{"formula": "LiCu3TiTe4", "sg": "P-43m, #215", "case": "+4.5% biaxial strain in the (111) plane", "xc": "rev-vdW-DF2", "remark": "without LO-TO splitting", "top optical phonon [cm⁻¹]": 300}
{"formula": "W2CoIr3", "sg": "R-3m, #166", "xc": "r2SCAN", "remark": "not the ground state; doubtful", "energy of formation [eV per atom]": 0.17}
{"formula": "ZrTaB4", "sg": "Immm, #71", "xc": "optB88-vdW", "density of states within about 0.2 eV of the Fermi level [states/eV per atom]": 0.242}
{"formula": "FeNiP", "sg": "P-62m, #189", "xc": "SevenNet-l3i5 (machine-learned potential)", "lowest optical phonon at the zone centre (negative if imaginary) [cm⁻¹]": 59.20}